Computed values

* ordered WS1.5Te0.5 (space group Imm2): r²SCAN+rVV10 me* 0.41 mₑ
* Cs2SbOCl5 (space group I4mm): TM me* 0.62 mₑ